Simulation summary

Calculations on CdBiP [I212121] with GGA-PBEsol yield an atomic volume of 26.4 Å3/atom. Calculations on VCu [Pmma] with r²SCAN yield an atomic volume of 12.3 Å3/atom. With HISS, we obtain for BaCaAuAg [F-43m] a calculated Eg of 0.00 eV. With r²SCAN, we obtain for TiNiSb [F-43m] an e-ph coupling constant of 0.501 and a conduction-electron mean free path at room temperature of 2.371 nm. Calculations on Ta2Nb2CN [P3m1] (ε_biax = +1% in the (0001) plane) with GGA-PBEsol yield an atomic volume of 13.7 Å3/atom. With MACE-MPA-0 (machine-learned potential), we obtain for Na2TiTeO6 [R-3] an atomic volume of 11.5 Å3/atom. With HSE, we obtain for VWCuPt [Pmmm] a compression modulus of 247 GPa. With r²SCAN, we obtain for Sn5S2Se2Te [R3m] (ε_biax = +2.4% in the (10-10) plane) (remark: doubtful: the cells may differ in a second way, such as a distortion that only some of them made, so their differences needn't come from the stated change) a lowest zone-center optical phonon frequency (negative if imaginary) of 25.62 cm⁻¹. With GGA-PBEsol, we obtain for Ti4Pt4Pb3Si [Amm2] a hole eff. mass (directional harmonic avg.) of 0.682 m_0, a shear modulus (VRH average) of 52.69 GPa, an E_VRH of 140.8 GPa, a Poisson's ratio (Voigt–Reuss–Hill average) of 0.336 and an aggregate compressional wave velocity VP of 4.298 km/s. With HSE, we obtain for In3B2As5 [Imm2] a calculated Eg of 0.57 eV. Calculations on Sr2LaFeO6 [Fm-3m] with GGA-PBEsol (remark: not the ground state) yield an atomic volume of 13.9 Å3/atom. Calculations on In4AlGaAs4Sb2 [P1] with GGA-PBEsol (remark: doubtful: it relaxed to a cell whose proportions differ from the given one's by over 8%) yield an atomic volume of 28.2 Å3/atom.